First-principles data

1. monoclinic HfO2 (space group P21/c), La on Hf's site next to Lu on Hf's site: DFT-r2SCAN metastable ε(−/2−) − E<sub>v</sub> 0.48 eV